Simulation summary

rhombohedral AgInSTe in R3m, No. 160
functional: PBEsol
remark: doubtful
average band velocity magnitude at EF: 2.889 10⁵ m/s

Si2BGe in C2/m
functional: MS1
average band velocity magnitude at EF: 8.849 10⁵ m/s

orthorhombic RhTa in Cmmm, No. 65
functional: SOGGA
average band velocity magnitude at EF: 4.364 10⁵ m/s

tetragonal BiLa in P4/mmm, No. 123, 6 GPa
functional: HSE06
remark: doubtful
average band velocity magnitude at EF: 2.829 10⁵ m/s

hexagonal Au2Nb in P6/mmm, No. 191, biaxially strained by -4.5% in the (11-20) plane
functional: r2SCAN
remark: doubtful
average band velocity magnitude at EF: 5.889 10⁵ m/s

hexagonal ScSe in P63/mmc, No. 194, at the lattice parameters of ScTe
functional: r²SCAN+rVV10
remark: doubtful
average band velocity magnitude at EF: 2.406 10⁵ m/s

tetragonal GaNi3 in I4/mmm, No. 139
functional: HSE06
average band velocity magnitude at EF: 4.619 10⁵ m/s
Hill shear modulus: 68.03 GPa
isotropic Young's modulus in the Voigt–Reuss–Hill (VRH) scheme: 182.8 GPa
elastic stiffness coefficient c11: 279.3 GPa
elastic stiffness coefficient c12: 120.3 GPa
elastic stiffness coefficient c13: 183.4 GPa

hexagonal N2NbZr in P-6m2, No. 187
functional: PBEsol+SOC
remark: doubtful
average band velocity magnitude at EF: 4.229 10⁵ m/s

cubic SbSc in Pm-3m, No. 221
functional: PBEsol
remark: doubtful
average band velocity magnitude at EF: 2.939 10⁵ m/s

B19 WIr in Pmma, +2.4% uniaxial strain along [001], other dimensions held
functional: r2SCAN
remark: doubtful
average band velocity magnitude at EF: 5.327 10⁵ m/s

tetragonal CoPbSc2 in P4/mmm, No. 123
functional: LDA
average band velocity magnitude at EF: 3.940 10⁵ m/s

hexagonal PdS in P63/mmc, No. 194, biaxially strained by -1% in the (0001) plane
functional: PBEsol
remark: doubtful
average band velocity magnitude at EF: 3.451 10⁵ m/s

L12 Rh3V, +1.6% (001) biaxial strain, out-of-plane dimension fixed
functional: MS-PBEl
average band velocity magnitude at EF: 4.956 10⁵ m/s
strain energy per atom: 13.36 meV atom⁻¹
average in-plane stress (σxx + σyy)/2 (tensile > 0): 9.611 GPa

tetragonal CaIn2Sb in P4/mmm, No. 123, 3 GPa
functional: HISS
remark: doubtful
average band velocity magnitude at EF: 7.889 10⁵ m/s

hexagonal CuSi in P63/mmc, No. 194
functional: OFR2
average band velocity magnitude at EF: 7.880 10⁵ m/s
ΔE relative to Immm: 350.4 meV atom⁻¹

NiAs-type TeZr
functional: HSE06
remark: doubtful
average band velocity magnitude at EF: 5.213 10⁵ m/s

rhombohedral LaNiO2 in R-3m, No. 166, at the lattice parameters of GdNiO2
functional: MGGAC
average band velocity magnitude at EF: 0.777 10⁵ m/s
max. atomic spin moment ms: 0.894 μB

VAu in Pm-3m
functional: TM
average band velocity magnitude at EF: 4.169 10⁵ m/s
spin polarisation of the electronic states near the Fermi level: 23.55 %
max. atomic spin moment ms: 1.969 μB
ΔE relative to P21/m: 162.6 meV atom⁻¹

tetragonal BiIn in P4/nmm, No. 129, biaxially strained by -3.6% in the (100) plane
functional: PBEsol
remark: doubtful
average band velocity magnitude at EF: 6.605 10⁵ m/s
strain energy per atom: 11.18 meV atom⁻¹

L12 TiPt3 in Pm-3m, +1% uniaxial strain along [001]
functional: rMS-RPBEl
average band velocity magnitude at EF: 2.882 10⁵ m/s
strain energy per atom: 1.092 meV atom⁻¹
uniaxial stress (tension positive): 2.507 GPa

TaCu in P4/mmm
functional: PBEsol
remark: doubtful
average band velocity magnitude at EF: 4.722 10⁵ m/s

orthorhombic CuPd in Pmmn, No. 59, at the lattice parameters of PdAg
functional: r2SCAN
average band velocity magnitude at EF: 4.303 10⁵ m/s
Hill shear modulus: 21.71 GPa
isotropic Young's modulus in the Voigt–Reuss–Hill (VRH) scheme: 57.30 GPa
Poisson's ratio from the Hill-averaged bulk and shear moduli: 0.320
polycrystalline longitudinal sound velocity: 3.047 km/s
transverse sound velocity vt of the polycrystalline aggregate: 1.569 km/s

cubic CaMg in Pm-3m, No. 221
functional: HSE06
remark: doubtful
average band velocity magnitude at EF: 7.065 10⁵ m/s
Poisson's ratio from the Hill-averaged bulk and shear moduli: 0.255

orthorhombic AlPbZnZr in Pmmm, No. 47, biaxially strained by -1.6% in the (001) plane
functional: optB86b-vdW
remark: doubtful
average band velocity magnitude at EF: 5.697 10⁵ m/s

cubic CoCuNiW in F-43m, No. 216, at the lattice parameters of WRhCoCu
functional: PBEsol
average band velocity magnitude at EF: 2.222 10⁵ m/s
spin polarisation of the electronic states near the Fermi level: -18.03 %

tetragonal Ag2CdMg in P4/mmm, No. 123
functional: HSE06
remark: doubtful
average band velocity magnitude at EF: 12.65 10⁵ m/s

rhombohedral CaIPZr in R3m, No. 160, at the lattice parameters of SrZrPI
functional: MS0
average band velocity magnitude at EF: 1.473 10⁵ m/s

cubic HfPo in Fm-3m, No. 225
functional: HSE06
remark: doubtful
average band velocity magnitude at EF: 6.192 10⁵ m/s

orthorhombic CuPt in Pmma, No. 51
functional: LDA
remark: doubtful
average band velocity magnitude at EF: 3.185 10⁵ m/s

hexagonal Au2Ca in P6/mmm, No. 191
functional: LAK
remark: doubtful
average band velocity magnitude at EF: 9.293 10⁵ m/s

tetragonal AlMo2Rh in P4/mmm, No. 123
functional: PBEsol
average band velocity magnitude at EF: 2.744 10⁵ m/s
Hill shear modulus: 98.10 GPa
isotropic Young's modulus in the Voigt–Reuss–Hill (VRH) scheme: 258.1 GPa
elastic stiffness coefficient c11: 445.5 GPa
elastic stiffness coefficient c12: 89.07 GPa
elastic stiffness coefficient c13: 188.8 GPa

cubic SnTi3 in Pm-3m, No. 221
functional: WC
remark: doubtful
average band velocity magnitude at EF: 1.998 10⁵ m/s